Computed values

We ran rev-vdW-DF2//r²SCAN+rVV10 on the reaction O(surface) + 1/2 S2(g) → S(surface) + 1/2 O2(g) on initially bare (10-10) surface of wurtzite ZnO after O→S exchange of 8.9 per nm² (1.34 nm² cell) (remark: not checked against measurements; a rebuilt layer, which a real surface needn't reach) and found that its average ΔE of reaction over the coverage range from zero to the present coverage is 0.79 eV. We ran HSE06 on r²SCAN geometries on a Zn atom (with a share of the trapped electrons; neighbours O at 1.99, 2.00 and 2.06 Å; nearest metal Ga at 2.43 Å; 1.84 Å from the defect) at an O vacancy (charge 0; the missing O was bonded to 2 Ga and 1 Zn; nearest metals Ga at 1.4 Å, Zn at 1.8 Å, Ga at 2.1 Å, Ga at 3.3 Å and Zn at 3.3 Å) in amorphous Ga-Zn oxide (Ga:Zn = 1:1) (remark: such values missed their lab check; a learned potential made the glass) and found that its C_Q(⁶⁷Zn) is -20.3 MHz and its EFG tensor asymmetry is 0.57. When the reaction O-H* + MoCl5 → O-MoCl4* + HCl at a full inhibitor layer of acetylacetone (enol) (bound by Hacac + OH* → C5H7O2* + H2O; 3.1 per nm²), less one molecule per cell, on amorphous Ta2O5 with 4.7×10¹⁴ OH/cm² (1.27 nm² cell) is calculated with r²SCAN+rVV10 (remark: one patch of a glass that a learned potential made; the slab has a lower form), the H–Cl distance of the forming or breaking bond in the activated complex is 1.50 Å, the Mo–O distance of the forming or breaking bond in the activated complex is 1.87 Å, the O–H distance of the forming or breaking bond in the activated complex is 1.27 Å and the Mo–Cl distance of the forming or breaking bond in the activated complex is 2.74 Å. We ran ωB97M-V without VV10//ωB97X-D3(BJ) on gaseous Ru(allyl)(CO)3 (name: (allyl)tricarbonylruthenium) (remark: not checked against measurements) and found that its mean electronic polarisability at zero frequency is 17.6 Å^3. We ran r²SCAN+rVV10 on (2,4-dimethylpentadienyl)(ethylcyclopentadienyl)ruthenium adsorbed on amorphous Al2O3 with 7.2 OH per nm² (coverage 0.90 per nm², intact) (remark: one small patch, and a learned potential made the glass; the surface is metastable, as it has a lower form) and found that its adsorbate net charge from Bader analysis is 0.05 e and its vacuum level shift ΔE_vac due to adsorption is -0.48 eV. We ran r²SCAN+rVV10 on the reaction 2 As (top layer) → As2(g) + a dimer vacancy (desorption of a group V dimer) at the two atoms of one dimer (bare As and bare As) on clean Ge(001)-(2×1) capped with a single atomic layer of As (2.56 nm² cell) (remark: for the first to leave a perfect terrace) and found that its difference in zero-point energy between the separated products and the reactant state (products minus reactant) is -0.06 eV. When a single Ru adatom on monolayer h-BN is calculated with rev-vdW-DF2 (remark: the same calculation in r2SCAN+rVV10 missed its lab check on barriers), the adatom migration barrier for hopping in the most favourable direction is 0.347 eV. When F atom elimination from Si(CF3)F2 upon gas-phase electron capture to leave the Si(CF3)F⁻ anion is calculated with r²SCAN-D4//ωB97X-D3(BJ) (remark: not checked against measurements), the thermochemical threshold at 0 K is 3.71 eV.